DFT results

Within HSE06+rVV10 on r2SCAN+rVV10 geometries, one In atom on free-standing pristine graphene, at 2% biaxial tension (remark: the same calculation in r2SCAN+rVV10 missed its lab check; may not be converged) is found to have a binding energy at the most stable site, relative to the free atom (positive = bound) of 1.13 eV and a saddle-point energy for passing through, measured from the free-atom limit of 10.62 eV.
Within RPBE on rescaled r2SCAN geometries, the Ru-Ti pair (Ru on Cu's site and Ti on Cu's site) in Cu in Fm-3m (108-site supercell, 4.40 Å apart, on lattice sites 4.37 Å apart, sharing 2 host neighbours) (remark: the same calculation in r2SCAN missed its lab check on indium's pairs in Cu and Ag; the interaction reaches far, so further shells and periodic images may matter) is found to have a binding energy of the complex (positive if association is favoured) of 0.098 eV.
Within r²SCAN, the complex formed by two interstitial nitrogen atoms in Co in No. 225 (108-site supercell, 4.31 Å apart, sharing no host neighbours, each N beside 6 Co) (remark: not checked against measurements; r2SCAN overstates cobalt's moment) is found to have a binding energy of the complex (positive if association is favoured) of 0.031 eV.
one Nb adatom on free-standing monolayer 1H-MoS2 with one Mo replaced by Re was studied in HSE06+rVV10 on r2SCAN+rVV10 geometries (remark: the same calculation in r2SCAN+rVV10 missed its lab check; a lower state that displaces an atom of the sheet isn't counted), where its binding energy at the most stable site, relative to the free atom (positive = bound) equals 4.82 eV and its energy at the most stable site relative to an adatom on the pristine sheet equals -2.13 eV.